## Au₂PdSn₃ (No. 164)
DFT-PBEsol results
electronic DOS in a window of about ±0.4 eV centered on the Fermi energy: 0.377 states/eV per atom

## TiP-type zirconium monoarsenide, V_Zr×, 32-atom simulation cell
PBE+rVV10L results
electronic DOS in a window of about ±0.4 eV centered on the Fermi energy: 0.409 states/eV per atom

## Ta₂VC₃ (No. 12), Mo_Ta, substitution level 1/10
DFT-r2SCAN results
electronic DOS in a window of about ±0.4 eV centered on the Fermi energy: 0.396 states/eV per atom

## IrCoCu₂Al₄ (No. 99), Ge_Al (next to 4 Cu and 4 Ir), x_Ge = 25%
revPBE results
electronic DOS in a window of about ±0.4 eV centered on the Fermi energy: 0.408 states/eV per atom
spin polarization near the Fermi level: 2.18 %
net μ_spin per cell: 0.330 Bohr magnetons
maximum local spin moment: 0.431 Bohr magnetons

## Zr₄GaAlC₂ (No. 187), V_Zr× (site 2 of 2), 32-atom simulation cell
DFT-PBE results
electronic DOS in a window of about ±0.4 eV centered on the Fermi energy: 0.515 states/eV per atom

## gamma-titanium aluminide (No. 123), Zr_Ti, x_Zr = 6.25%
DFT-PBEsol results
electronic DOS in a window of about ±0.4 eV centered on the Fermi energy: 0.867 states/eV per atom

## MoPt₂Si₃ (No. 26)
DFT-PBEsol results
electronic DOS in a window of about ±0.4 eV centered on the Fermi energy: 0.215 states/eV per atom

## Ti₄NbRu₅ (No. 83)
r2SCAN+SOC results
electronic DOS in a window of about ±0.4 eV centered on the Fermi energy: 0.370 states/eV per atom

## AgCu₅Sn₂ (No. 38)
LAK results
electronic DOS in a window of about ±0.4 eV centered on the Fermi energy: 0.245 states/eV per atom

## Ti₂WMoAl₁₂ (No. 139), Mo_Ti×, 32-atom simulation cell
DFT-PBE results
electronic DOS in a window of about ±0.4 eV centered on the Fermi energy: 0.332 states/eV per atom

## PtSSe (No. 156)
DFT (LDA) results
electronic DOS in a window of about ±0.4 eV centered on the Fermi energy: 0.206 states/eV per atom

## WMoN₂ (No. 44), Nᵢ×, 32-atom simulation cell
DFT-PBE results
electronic DOS in a window of about ±0.4 eV centered on the Fermi energy: 0.461 states/eV per atom

## SnSi2Ge3 (P3m1), neutral Ge-on-Sn antisite, 24-atom cell
DFT-PBEsol results
electronic DOS in a window of about ±0.4 eV centered on the Fermi energy: 0.082 states/eV per atom

## MoRu₃ (No. 194)
DFT-r2SCAN results
electronic DOS in a window of about ±0.4 eV centered on the Fermi energy: 0.905 states/eV per atom

## AuCuSn₂ (No. 164)
revPBE+D3(BJ) results
electronic DOS in a window of about ±0.4 eV centered on the Fermi energy: 0.342 states/eV per atom

## C54 titanium disilicide (No. 70), V_Si×, 36-atom simulation cell
DFT-PBE results
electronic DOS in a window of about ±0.4 eV centered on the Fermi energy: 0.455 states/eV per atom